{"formula": "B1 MgO", "case": "pair made of a nitrogen dopant on an oxygen site and the hydrogen interstitial, charge -1, spin 1/2, about Cs symmetry, nucleus: Mg with 1 H at 1.85 Å, 1 N at 2.03 Å and 5 O at 2.09 to 2.26 Å, 1.85 Å from the atom with the most spin", "xc": "HSE06", "remark": "this charge is never the stable one; the isotropic part lacks core polarization", "smallest-magnitude principal value of the ²⁵Mg hyperfine tensor [MHz]": 0.88, "intermediate-magnitude principal value of the ²⁵Mg hyperfine tensor [MHz]": 0.90, "principal value of A(²⁵Mg) with the greatest magnitude [MHz]": -1.60}